In₂Al₄NP₅ (space group P1), neutral P-on-Al antisite (P_Al) (site 3 of 4), 24-atom cell, from the pure elements
functional: r2SCAN
defect formation enthalpy ΔH_f: 2.94 eV

Cd₂Hg₂Se₃Te (space group Pm), neutral missing Te atom (V_Te), 32-atom cell, from the pure elements
functional: r2SCAN
remark: doubtful: it includes the strain energy of another functional's geometry
defect formation enthalpy ΔH_f: 1.06 eV

HfTi₂GeO₈ (space group C222), neutral missing O atom (V_O) (next to 1 Hf and 2 Ti), 36-atom cell, from the pure elements
functional: SevenNet-l3i5 (machine-learned potential)
defect formation enthalpy ΔH_f: 5.19 eV

alpha-cristobalite SiO2 (space group P41212), neutral H interstitial, 24-atom cell, O-rich
functional: MACE-MPA-0 (machine-learned potential)
defect formation enthalpy ΔH_f: 2.38 eV